formula & symmetry & functional & remark & result \\
\hline
rock-salt SmBi & - & r2SCAN+rVV10 & 4f moments left out & net magnetic moment 0.00 μB per atom \\
CdAlBiTe & Pmn2$_{1}$ & r2SCAN+rVV10 & - & density 5.98 g/cm³; energy above competing phases 10 meV/atom; cohesive energy 2.77 eV/atom \\